DFT results

PBE gives Ca2HgSn (Fm-3m) a mass per unit volume of 5.81 g/cm3, a formation energy with respect to competing phases of -60 meV per atom and a cohesive energy of 2.46 eV atom⁻¹. HSE06 gives Tl2HgBr4 (P21) a calculated bandgap of 3.1 eV. r2SCAN gives Ca2InPt2 (C2/c) a net magnetic moment μ of 0.0 μ_B/atom. PBE predicts that CaZnOS (P63mc) has an average volume per atom of 18 Å³ per atom. r2SCAN+rVV10 gives As2PoTe2 (P2_1/c) an O2 uptake by weight in the first reaction step of 7.8 %. r2SCAN gives CaIrO4 (Fdd2) a net magnetic moment μ of 0.0 μ_B/atom. r2SCAN predicts that F6NaP (Fm-3m) has a compression modulus of 27 GPa. HSE06 predicts that ordered CdI0.5Cl0.5 (P3m1) has a calculated bandgap of 2.4 eV. r2SCAN+rVV10 gives B2O4Sr (C2) a net magnetic moment μ of 0.0 μ_B/atom. PBE gives Ba(OH)2·H2O (Pmc2_1) an average volume per atom of 11 Å³ per atom. r2SCAN+U+rVV10 predicts that Mo2O6TiV (R3) has a calculated bandgap of 1.2 eV. r2SCAN gives Co4MgY (F-43m) an average volume per atom of 14 Å³ per atom. r2SCAN predicts that GaLi6Si (Cm) has an enthalpy of formation of -0.3 eV atom⁻¹. r2SCAN+U+rVV10 predicts that BrCa2FeO3 (P4/nmm) has a net magnetic moment μ of 0.0 μ_B/atom. r2SCAN gives Be12Ga2Nb2Pd3 (R-3m) an average volume per atom of 11 Å³ per atom. PBE gives AgIn4Na3S8 (R-3m) an average volume per atom of 21 Å³ per atom.